Formula  Symmetry  System  experimental value  Functional  CBM effective mass [m₀]
SiO2  Fd-3m  +3.6% uniaxial strain along [001]  SiO2 (amorphous): electron mass = 0.5 m_e (film, tunnelling effective mass, thermally grown thin oxide, Fowler-Nordheim tunnelling)  PBE  1.42